| crystal | functional | remark | E_bind at the most favourable binding site, free-atom reference, positive when bound [eV] | transition-state energy for penetration relative to the free atom [eV] |
|---|---|---|---|---|
| one Co atom on defect-free freestanding single-layer 1T-ZrS2 | RPBE on r2SCAN+rVV10 geometries | the same calculation in r2SCAN+rVV10 missed its lab check | 3.35 | -1.37 |